Computed values

r2SCAN+rVV10 gives LiIn$_2$Br$_3$ in Pnma an In 5s PDOS per atom integrated over occupied states of 1.9, an occupied In 5s band center relative to the valence band maximum of -2.56 eV, an In 5p PDOS per atom integrated over occupied states of 0.9, a Br 4p PDOS per atom integrated over occupied states of 5.5 and an occupied Br 4p band center relative to the valence band maximum of -2.65 eV.

DFT (r2SCAN) predicts that ScHf$_2$Co in Pnma has a Sc 3d PDOS per atom integrated over occupied states of 1.8, an occupied Sc 3d band center relative to the Fermi level of -1.53 eV, a Hf 5d PDOS per atom integrated over occupied states of 3.1, an occupied Hf 5d band center relative to the Fermi level of -1.83 eV, a Co 3d PDOS per atom integrated over occupied states of 7.9 and an occupied Co 3d band center relative to the Fermi level of -2.04 eV.

r2SCAN+rVV10 predicts that C$_{20}$H$_{18}$N$_2$O$_6$ in P-1 has a C 2p PDOS per atom integrated over occupied states of 2.5, an occupied C 2p band center relative to the valence band maximum of -6.38 eV, a H 1s PDOS per atom integrated over occupied states of 0.7, an occupied H 1s band center relative to the valence band maximum of -6.54 eV, an O 2p PDOS per atom integrated over occupied states of 4.2 and an occupied O 2p band center relative to the valence band maximum of -5.61 eV.

r2SCAN+U gives Cd$_6$NiO$_8$ in Fm-3m a Cd 4d PDOS per atom integrated over occupied states of 9.9, an occupied Cd 4d band center relative to the valence band maximum of -6.95 eV, a Ni 3d PDOS per atom integrated over occupied states of 8.0, an occupied Ni 3d band center relative to the valence band maximum of -3.84 eV, an O 2p PDOS per atom integrated over occupied states of 5.2 and an occupied O 2p band center relative to the valence band maximum of -2.58 eV.

DFT (r2SCAN) gives CoRh$_5$ in P2/m a Co 3d PDOS per atom integrated over occupied states of 7.6, an occupied Co 3d band center relative to the Fermi level of -2.89 eV, a Rh 4d PDOS per atom integrated over occupied states of 8.2 and an occupied Rh 4d band center relative to the Fermi level of -3.08 eV.

DFT (r2SCAN) predicts that Hf$_4$Co$_3$Ru in I4/mmm has a Hf 5d PDOS per atom integrated over occupied states of 3.1, an occupied Hf 5d band center relative to the Fermi level of -2.67 eV, a Co 3d PDOS per atom integrated over occupied states of 7.8, an occupied Co 3d band center relative to the Fermi level of -2.43 eV, a Ru 4d PDOS per atom integrated over occupied states of 7.4 and an occupied Ru 4d band center relative to the Fermi level of -2.88 eV.

r2SCAN+U predicts that 6H-perovskite Ba$_3$NiIr$_2$O$_9$ has a Ba 5p PDOS per atom integrated over occupied states of 5.9, an occupied Ba 5p band center relative to the Fermi level of -11.85 eV, a Ni 3d PDOS per atom integrated over occupied states of 8.1, an occupied Ni 3d band center relative to the Fermi level of -4.09 eV, an Ir 5d PDOS per atom integrated over occupied states of 6.4 and an occupied Ir 5d band center relative to the Fermi level of -4.64 eV.

DFT (r2SCAN) gives ordered CaSn$_{0.5}$Ge$_{0.5}$ in P2$_1$/m a Ge 4p PDOS per atom integrated over occupied states of 3.6 and an occupied Ge 4p band center relative to the Fermi level of -2.47 eV.

DFT (r2SCAN) gives La2PdPtCu in P21/m a La 5d PDOS per atom integrated over occupied states of 2.1, an occupied La 5d band center relative to the Fermi level of -2.52 eV, a La 4f PDOS per atom integrated over occupied states of 0.2, an occupied La 4f band center relative to the Fermi level of -2.40 eV, a Pd 4d PDOS per atom integrated over occupied states of 9.2 and an occupied Pd 4d band center relative to the Fermi level of -3.42 eV.

DFT (r2SCAN) predicts that Li$_2$IrSi$_3$ in P6$_3$/mmc has an Ir 5d PDOS per atom integrated over occupied states of 8.2, an occupied Ir 5d band center relative to the Fermi level of -3.22 eV, a Si 3p PDOS per atom integrated over occupied states of 3.0 and an occupied Si 3p band center relative to the Fermi level of -4.07 eV.

DFT (r2SCAN) predicts that ordered Cs$_{0.5}$K$_{0.5}$ReO$_4$ in R-3m has an O 2p PDOS per atom integrated over occupied states of 4.7 and an occupied O 2p band center relative to the valence band maximum of -1.56 eV.

r2SCAN+rVV10 predicts that Tl$_3$GdI$_6$ in C2 has an I 5p PDOS per atom integrated over occupied states of 5.3 and an occupied I 5p band center relative to the valence band maximum of -1.68 eV.